The band of the Ge-Si stretch of SiH3 bonded to Ge (mixed with the motion of the slab's own bonds; one mode per cell) at the reacting site after the step Si2H6(g) → SiH3* + SiH3* (at neighbouring atoms of two dimers in one row (bare Si and bare Ge)) on otherwise H-covered Si(001)-2×1 (2.4 nm² cell) was studied in r2SCAN+rVV10 (remark: the product may have lower forms), where its average length of the stretching bonds equals 2.373 Å and its interatomic force constant along the bond axis, from the Cartesian Hessian equals 8.5 eV/Å². Within ωB97M-V//ωB97X-D3(BJ), the gas-phase dissociative ionization e⁻ + MoF5(NHMe) → MoF5 + NHMe⁺ (rearranged) + 2 e⁻ (remark: not checked against measurements) is found to have a thermochemical onset at 0 K of 7.92 eV. Within B2GP-PLYP-D3(BJ)//ωB97X-D3(BJ), dissociative electron ionisation of isolated SiF<sub>2</sub>(OH)<sub>2</sub> (products: SiF<sub>2</sub>(OH), OH⁺, 2 e⁻) (remark: not checked against measurements) is found to have a thermochemical onset at 0 K of 18.79 eV. Within r2SCAN+rVV10//rev-vdW-DF2, ligand dissociation on Al/Rh-terminated RhAl(110) (*Al(CH<sub>3</sub>CH(CH<sub>2</sub>)CH<sub>3</sub>)(Cp) → *Al(Cp) + *CH<sub>3</sub>CH(CH<sub>2</sub>)CH<sub>3</sub>) (remark: the same calculation in rev-vdW-DF2 missed its lab check) is found to have an E<sub>a</sub> from the adsorbed reactant of 1.17 eV. the (21-34) twin boundary in WC-type WC was studied in LAK + Landauer transport (remark: the same calculation in r2SCAN missed its lab check on pure metals' clean boundaries), where its specific resistance equals 10.0 fΩ m², its mean electron reflection probability equals 67.6 % and its Landauer–Büttiker conductance per unit area equals 0.06758 ×10¹⁵ S/m². SiH<sub>2</sub>Br<sub>2</sub>* → SiHBr<sub>2</sub>* + H* on the Si/Ti-terminated C54-TiSi<sub>2</sub>(131) surface (lattice parameters a < b < c) was studied in RPBE//rev-vdW-DF2 (remark: the barrier may be too low, as DFT didn't follow the whole path; it probably has a faster way to split), where its E<sub>TS</sub> − E(gas-phase reactant) equals -0.40 eV. germanium (100) surface, initially bare with p(2×2) buckled dimers, after adsorption of 1.6 × 10¹⁴ HF molecules/cm² (1.28 nm² supercell) was studied in r2SCAN+rVV10 (remark: from a provisional projection), where its ⟨ICOHP⟩ of intact Ge–Ge back bonds, before modification, surface Ge sites taking up 1 added F equals -4.59 eV and its mean ICOHP of remaining germanium–germanium back bonds after the modification at surface Ge attached to 1 added F equals -5.09 eV. Within PBE0-D3(BJ)//ωB97X-D3(BJ), the gas-phase dissociative ionization e⁻ + PMe2(NHtBu) → PMe(NHtBu)⁺ + CH3 + 2 e⁻ (remark: not checked against measurements) is found to have a thermochemical onset at 0 K of 9.07 eV.